First-principles data

[DD-PBE0 on HSE06 geometries] diamond cubic elemental silicon [No. 227], complex of a lattice vacancy and a substitutional aluminum impurity (V_Si–Al_Si), charge 0, spin 1/2, about C2h symmetry, nucleus: Si with 4 Si at 2.35 to 2.36 Å, 3.96 Å from the atom with the most spin, mean of 4 alike (remark: sensitive to the k-mesh; the isotropic part lacks core polarization): isotropic hyperfine interaction with the ²⁹Si nucleus = -6.95 MHz, axial spin-dipolar term b of the ²⁹Si A-tensor (A∥ = a_iso + 2b) = -2.96 MHz